* SnV2O6 (space group P-31m), (11-22) surface: DFT (r2SCAN) electron work function 5.44 eV
* MnW(PO4)2 (space group #11): derived from the RPA on the spins' coupling (on r2SCAN+U's orbitals) ΔE_RPA = E(FM) − E(lowest antiparallel order) 20 meV per magnetic atom
* VNiGa (space group P63/mmc): DFT-PBEsol shear modulus μ 78 GPa, Young's modulus of elasticity 203 GPa
* SrBiO2Cl (space group #63): AFQMC on cohesion (against r2SCAN) AFQMC correction to the cohesive energy 0.02 eV per atom
* LaThH4 (space group #141): DFT (r2SCAN) mass density 7.25 g/cc, ΔE vs. competing phases -6 meV atom⁻¹, cohesive energy of the solid 3.88 eV per atom, density of states at the Fermi energy 0.22 per eV per atom
* Co3InC (space group #221): DFT (r2SCAN) maximum magnetic moment on an individual atom 1.04 μB, magnetization 0.62 T, absolute spin polarisation at the Fermi level 1 %, energetic preference for ferromagnetism over the lowest-lying alternative ordering 31 meV per magnetic atom
* Ba3Y4O9 (space group #166): r2SCAN+rVV10 mass density 5.55 g/cc, cohesive energy of the solid 6.60 eV per atom
* (101)-oriented Y2Ir2Ge surface (space group #71): DFT (r2SCAN) γ_surf 1.37 J m⁻²
* SrMn2F6 (space group P-31m): a test of r2SCAN+U's magnetic order (no splitting calculated) (remark: not an altermagnet) HSE06 mean altermagnetic band splitting 0.000 eV
* aluminum antimonide (AlSb) (space group #216): r2SCAN+rVV10 E_f -0.24 eV per atom; vs experiment: formation enthalpy -50.2 kJ/mol, or -0.26 eV/atom (zincblende, 300 K)
* ZrTi2H4 (space group #227): derived from the RPA on formation and cohesion (on r2SCAN's orbitals) RPA-calculated energy of formation per atom of hydrogen -0.776 eV
* silver aluminum telluride (AgAlTe2) (space group #122): DFT (r2SCAN) net spin moment 0.00 Bohr magnetons per atom
* CaAs3 (space group #2): r2SCAN+rVV10 E_f -0.69 eV per atom
* yttrium borate (YBO3) (space group #63): diffusion Monte Carlo on cohesion (with LDA's fixed nodes, against r2SCAN) DMC correction to E_coh 0.04 eV per atom
* ordered Ge0.125Si0.875 (space group #160): hybrid DFT (HSE06) calculated VBM–CBM gap 1.08 eV
* CaTh4Pd15 (space group P4/mmm): DFT (r2SCAN) mean atomic volume 18.1 A^3/atom
* (023)-oriented Ho4InSe2 surface (space group #63): r2SCAN+rVV10 γ_surf 1.08 J m⁻²
* (10-1)-oriented Na5AgO4 surface (space group #12): DFT (r2SCAN) γ_surf 0.57 J m⁻²
* Ti3W2MoB4 (space group #38): DFT (r2SCAN) shear modulus μ 204 GPa, Young's modulus of elasticity 487 GPa
* Na2MgSiO4 (space group #7): DFT (r2SCAN) shear modulus μ 38 GPa, Young's modulus of elasticity 98 GPa
* NdNiGe3 (space group #65): r2SCAN+rVV10 mass density 7.57 g/cc, ΔE vs. competing phases -3 meV atom⁻¹, density of states at the Fermi energy 0.26 per eV per atom
* Sr2BiRuO6 (space group C2/m): DFT (r2SCAN) shear modulus μ 39 GPa, Young's modulus of elasticity 106 GPa
* (001)-oriented HfSe2S surface (space group #11): DD-RSH-CAM, as a correction to r2SCAN+rVV10 ionisation energy (DD-RSH-CAM) 5.99 eV, DD-RSH-CAM electron affinity 5.18 eV
* TaNiH3 (space group #63): DFT (r2SCAN) net spin moment 0.00 Bohr magnetons per atom
* ordered Hg0.4Cd0.4Zn0.2Se (space group #119): the Wannier-Mott model (on r2SCAN's masses and permittivity) (remark: by the Wannier-Mott model) S1 exciton binding energy on the G₀W₀ band structure 0.0055 eV
* Ca12Be17O29 (space group #216): diffusion Monte Carlo on cohesion (with LDA's fixed nodes) E_coh (DMC) 5.818 eV per atom
* strontium indate (SrIn2O4) (space group #62): hybrid DFT (HSE06) calculated direct gap Eg^dir 3.52 eV; vs experiment: band gap 3.6 eV (tunnel structure)
* TaCuGa2 (space group P4/mmm): DFT (r2SCAN) mean atomic volume 14.6 A^3/atom
* (010)-oriented CuAlTeS surface (space group #9): DFT (r2SCAN) γ_surf 0.41 J m⁻²
* orthorhombic beryllium silicon nitride, temperature: 2400: PET-MAD thermal expansion anisotropy (α_max − α_min along the cell axes) from 300 K to 2400 K in MD with a universal potential 1.4 ppm/K
* Ca5Bi2Te2S6 (space group #164): hybrid DFT (HSE06) calculated VBM–CBM gap 2.05 eV
* PbZrS3 (space group #62): HSE06+D3 calculated direct gap Eg^dir 1.69 eV, mass density 5.83 g/cc, ΔE vs. competing phases -24 meV atom⁻¹